Calculated properties

[hybrid DFT (HSE06)] wurtzite GaN, Au at the Ga position, charge 0, spin 1, about Cs symmetry, nucleus: Ga with 4 N at 1.93 to 1.96 Å, 3.12 Å from the atom with the most spin, mean of 2 alike (remark: the ground state is unsure; rough, as it's sensitive to the k-mesh; the isotropic part lacks core polarization): isotropic ⁶⁹Ga hyperfine coupling a = -8.25 MHz, axial ⁶⁹Ga hyperfine coupling b (A∥ = a + 2b) = 1.19 MHz